DFT results

diamond (carbon), Li on a lattice site (Li_C), neutral charge state, spin magnetic moment 3 μB
functional: r²SCAN
Li off-centering distance d_off: 0.10 angstrom

hexagonal SiC (4H, P6₃mc) with 3.0×10²¹ Al atoms/cm³ occupying 6.25% of the C positions, r2SCAN cell dimensions of the dopant-free crystal, periodic neutral dopants, h site 4-fold coordinated by Si, local point group 3m, spin-orbit effects excluded
functional: HSE06 on r2SCAN geometries
remark: not checked against measurements; another form is close in energy, and other methods may prefer it
computed mean energy of the third-lowest majority-spin impurity band in the gap (above the valence band edge): 2.14 eV
computed bottom of the third-lowest majority-spin impurity band in the gap (above the valence band edge): 1.18 eV
computed top of the third-lowest majority-spin impurity band in the gap (above the valence band edge): 2.80 eV
filling of the third-lowest majority-spin impurity band in the gap: 94 %
share on Al of the third-lowest majority-spin impurity band in the gap: 24 %
share on Al's neighbors of the third-lowest majority-spin impurity band in the gap: 37 %

Ge (germanium), Au on a lattice site (Au_Ge), total magnetic moment 0 μB for q = +1 and 1 μB for q = 0
functional: r²SCAN
remark: the spin is unsure; the carrier changes its orbital on the way; depends on the cell's size; such barriers missed their lab check, and real ones can be far lower
Marcus barrier for electron capture in charge state +1: 1.05 eV
Marcus hole-capture barrier, q = 0: 0.00 eV

clean W(100) surface, one impact of a neutral 25 eV He atom, incident at 90° to the surface plane, undeflected path 1.87 and 0.60 Å from W atoms at the top and 1.5 Å below it, respectively, target temperature 0 K, depth increasing inward from the highest host atom
functional: r2SCAN molecular dynamics
remark: one trajectory, not a mean
instantaneous penetration depth of the projectile at 12 fs: 0.71 angstrom
instantaneous penetration depth of the projectile at 12.9 fs: 0.79 angstrom
instantaneous penetration depth of the projectile at 17.5 fs: 0.76 angstrom
instantaneous penetration depth of the projectile at 22.7 fs: -0.42 angstrom
instantaneous penetration depth of the projectile at 26.8 fs: -1.68 angstrom
instantaneous penetration depth of the projectile at 30.7 fs: -2.94 angstrom

elementary step Si2H6* + I* → SiH3SiH2* + HI* on hexagonal MoSi2(10-11) with Si termination
functional: harmonic transition-state theory on r2SCAN+rVV10//rev-vdW-DF2
remark: the same calculation in rev-vdW-DF2 missed its lab check on barriers; a bond is so stretched that an adsorbate may be little more than its pieces; the surface itself rearranges
base-10 logarithm of the per-site reverse rate constant in s⁻¹ at 300 °C and unit coverages: 4.7

Si (silicon), Zn-Ga pair (Zn_Si–Ga_Si), charge -1, atom: Si with 1 Zn at 2.32 Å and 3 Si at 2.33 to 2.36 Å, 2.3 Å from the defect
functional: HSE06 ΔSCF on r2SCAN geometries
remark: such values missed their lab check; one k-point can split like atoms by about 0.3 eV; the frozen core may make Si's shifts 10 to 20% too large
binding-energy shift of the Si 2p photoemission peak from its position in the defect-free material: -0.91 eV

Si3N4 on polar GaN surfaces, Si atom (bonded to 2 N at 1.80 to 1.98 Å and 1 Si at 2.34 Å; 1.4 Å from the defect's centre; 4.2 Å into the amorphous Si3N4 from the interface at the Ga face (0001) of GaN) at an N vacancy (charge -1; 5.1 Å into the amorphous Si3N4 from the interface at the Ga face (0001) of GaN) in a stack
functional: r2SCAN ΔSCF on HSE06 geometries
remark: atoms' shifts narrowly missed their lab check; one small model of the interface; includes a wider rearrangement of the stack; the frozen core made Si's shifts 12% too large in test molecules; not converged with the cell's size
silicon 2p binding energy minus its average over the interior of the amorphous Si3N4 lacking the defect: -2.77 eV

Mo(110) with half a monolayer of O adsorbed at three-fold hollows in a (2×1) pattern, C atom (bonded to 3 H and C) of intact adsorbed acetic acid, adsorption density 0.89 nm⁻²
functional: PBEsol ΔSCF on r2SCAN+rVV10 geometries
binding energy Eb of the carbon 1s level with respect to the Fermi energy after calibration to one experimental line: 285.76 eV